First-principles data

At the r²SCAN level, cubic Sr3CaPd (Pm-3m, #221) shows a width of the hyperbolic range of photon energy of 0.00 eV, a chroma C* of 16, a lightness L* of 83, a redness a* of 10, a yellowness b* of 13 and a least plasma energy over polarisations of 3.03 eV.